| Compound | System | Method | Remark | Initial-state O 1s binding-energy shift (relative to its element's mean in the defect-free film) [eV] | Initial-state O 1s binding-energy shift (relative to the same atom without the defect) [eV] |
|---|---|---|---|---|---|
| amorphous In-Ga-Zn oxide (In:Ga:Zn = 2:3:1) | O atom (bonded to 1 In and 2 Ga; 3.01 Å from the defect) at interstitial H (charge -1; as a hydroxyl; nearest metals Ga at 2.1 Å, Ga at 2.3 Å, In at 2.4 Å, Zn at 2.7 Å and Zn at 3.2 Å) | DFT (r2SCAN) | not checked against measurements; a learned potential made the glass; the structure isn't a minimum in HSE06; metals trap two of the electrons, and in HSE06 such forms are almost never as stable as charge +1; without the cell's charged background, about 0.2 eV higher per unit of positive charge; with the core hole its sign may differ | 0.46 | 0.07 |